DFT results

B3LYP gives orthorhombic CuMg<sub>2</sub>GaS<sub>4</sub> (Pmn2<sub>1</sub>) a magnetic moment of 0.0 μB/atom.
r2SCAN meta-GGA gives tetragonal RbLiZnS<sub>2</sub> (I-4m2) a clamped-ion permittivity ε<sub>∞</sub> computed with the r2SCAN functional of 4.13.
HSE06+D3 gives BeSnSb2 (I-42d) a magnetic moment of 0.0 μB/atom.
the Boltzmann equation for a metal (r²SCAN, scaled by Ziman's formula, with PBEsol's spin-orbit correction) predicts that orthorhombic Hf<sub>3</sub>ZnN (Cmcm) (spin-orbit: if heavy) has a ρ<sub>ph</sub>(77 K) from Ziman's formula (r2SCAN, with any SOC correction) of 7.64 μΩ-cm.
r²SCAN+rVV10 predicts that monoclinic Ge<sub>2</sub>TeSe (Pm) has an atomic volume of 25 Å³/atom.
r²SCAN, for the best-conducting or the mean polarisation predicts that Sc2Pt4GaGe (Amm2) (remark: above a zero of ε1 at 1.15 eV that is too damped to count) has a lowest plasmon energy ħω_p (highest-conductivity or averaged polarization) of 13.79 eV.
PBEsol, with HSE06's band energies predicts that orthorhombic K<sub>2</sub>AgP (Cmcm) has a share of electron resistivity from LA and TA phonon scattering (nearest 5%) of 0.00 %, an electron transport relaxation time τ<sub>e</sub> of 15 fs, an electron mobility μ<sub>e</sub> along the most favorable axis, from full electron–phonon matrix elements of 120 cm²/(V s), a thermopower magnitude at an electron density of 10¹⁸ cm⁻³ from the same model of 390 uV/K, an electron density-of-states effective mass (HSE06) of 0.49 m_0 and a μ(m*<sub>DOS</sub>/m<sub>0</sub>)^(3/2) for electrons of 24 cm²/(V s).
r2SCAN meta-GGA predicts that orthorhombic Mg<sub>2</sub>Ga<sub>4</sub>Si<sub>5</sub>O<sub>18</sub> (Cccm) has a calculated VBM–CBM gap of 4.9 eV.
r²SCAN, for the best-conducting or the mean polarisation gives CaNiRuB2 (Fdd2) (remark: above a zero of ε1 at 0.40 eV that is too damped to count) a lowest plasmon energy ħω_p (highest-conductivity or averaged polarization) of 15.03 eV.
r2SCAN meta-GGA gives orthorhombic SrGa<sub>2</sub>S<sub>4</sub> (strontium thiogallate) (Cccm) a bulk modulus K of 39 GPa.
r2SCAN meta-GGA predicts that Tm2Ta3Si4 (P21/c) (remark: 4f moments left out) has a magnetic moment of 0.0 μB/atom.
r2SCAN meta-GGA predicts that the (112) surface of HgCrO4 (Cmcm) (no spin) has a surface energy σ of 0.2 J/m^2.
HSE06, of the electrons alone, at long wavelengths gives Tb2Ti2O5S2 (I4/mmm) an optical birefringence of 0.020 and a RI of 2.369.
r²SCAN+rVV10 predicts that the (001) surface of CaSeO4 (I41/a) has a surface energy σ of 0.7 J/m^2.
a model fitted to full electron-phonon transport (PBEsol, on bands fitted to HSE06's) gives rhombohedral LiScO<sub>2</sub> (lithium scandate) (R-3m) (carriers: electrons) a maximum n-type power factor (direction-averaged, from a model fitted to full matrix elements) of 17 μW/(cm K²).
r2SCAN meta-GGA gives monoclinic LiCaZn (C2/m) an atomic volume of 23 Å³/atom.